DFT results

| Crystal | Space group | Case | Functional | Remark | E_form [eV] |
|---|---|---|---|---|---|
| tetragonal Sr2Pd3InSn4 | P-4m2, tetragonal | neutral Sn-site vacancy (V_Sn) (site 1 of 3), 30-atom cell, chemical potentials of the pure elements | HSE06 | doubtful: it includes the strain energy of another functional's geometry | 1.7 |
| cubic La3TlC | Pm-3m, cubic | neutral La self-interstitial (La_i), 35-atom cell, chemical potentials of the pure elements | WC | doubtful: it includes the strain energy of another functional's geometry | 1.6 |